DFT results

According to r2SCAN+rVV10, bis(ethylcyclopentadienyl)ruthenium adsorbed on a full inhibitor layer of HCOOH (bound by HCOOH → CHO2* + ½ H2; 6.7 per nm²), less one molecule per cell, on bare Cu(111) (1.48 nm² cell) has a minimum Ru(molecule)–H(inhibitor) distance of 2.84 Å, a precursor Ru height relative to the top of the undisturbed layer (highest heavy atom) of 3.3 Å and a net QTAIM (Bader) charge of the adsorbed species of 0.03 e.
According to r2SCAN+rVV10, tricarbonyl(trimethylenemethane)ruthenium adsorbed on a full inhibitor layer of 2,2,6,6-tetramethyl-3,5-heptanedione (enol) (bound by Hthd + OH* → C11H19O2* + H2O; 1.4 per nm²) on amorphous SiO2 with 4.1 OH per nm² (1.45 nm² cell) (remark: one patch of a glass that a learned potential made; the reference layer relaxed to a lower form; the slab has a lower form) has a minimum Ru(molecule)–H(inhibitor) distance of 3.20 Å, a precursor Ru height relative to the top of the undisturbed layer (highest heavy atom) of 0.3 Å and a net QTAIM (Bader) charge of the adsorbed species of 0.00 e.
According to r2SCAN+rVV10, (2,4-dimethylpentadienyl)(ethylcyclopentadienyl)ruthenium adsorbed on a full inhibitor layer of pyridine (bound by pyridine → C5H4N* + ½ H2; 4.5 per nm²) on bare TiN(100) (1.78 nm² cell) has a minimum Ru(molecule)–H(inhibitor) distance of 2.92 Å, a precursor Ru height relative to the top of the undisturbed layer (highest heavy atom) of 3.1 Å and a net QTAIM (Bader) charge of the adsorbed species of 0.01 e.
According to r2SCAN+rVV10, (ethylcyclopentadienyl)(pyrrolyl)ruthenium adsorbed on a full inhibitor layer of acetylacetone (enol) (bound by Hacac + NH2* → C5H7O2* + NH3; 3.4 per nm²) on amorphous Si₃N₄ with 4.3 NH₂ and 4.3 NH per 100 Å² of surface (supercell area of 1.16 nm²) (remark: one patch of a glass that a learned potential made; the slab has a lower form) has a minimum Ru(molecule)–H(inhibitor) distance of 3.09 Å, a precursor Ru height relative to the top of the undisturbed layer (highest heavy atom) of 2.3 Å and a net QTAIM (Bader) charge of the adsorbed species of 0.02 e.
According to r2SCAN+rVV10, bis(ethylcyclopentadienyl)ruthenium adsorbed on a full inhibitor layer of acetic acid (bound by AcOH + OH* → C2H3O2* + H2O; 5.6 per nm²), less one molecule per cell, on OH-covered Cu₂O(100) (5.6 bridging OH per nm²), a model for native Cu oxide (supercell area of 1.43 nm²) has a minimum Ru(molecule)–H(inhibitor) distance of 2.99 Å, a precursor Ru height relative to the top of the undisturbed layer (highest heavy atom) of 1.7 Å and a net QTAIM (Bader) charge of the adsorbed species of 0.02 e.
According to r2SCAN+rVV10, bis(ethylcyclopentadienyl)ruthenium adsorbed on a full inhibitor layer of ethanol (bound by EtOH → C2H5O* + ½ H2; 5.9 per nm²) on clean (110) surface of molybdenum (supercell area of 1.54 nm²) has a minimum Ru(molecule)–H(inhibitor) distance of 3.23 Å, a precursor Ru height relative to the top of the undisturbed layer (highest heavy atom) of 3.3 Å and a net QTAIM (Bader) charge of the adsorbed species of 0.01 e.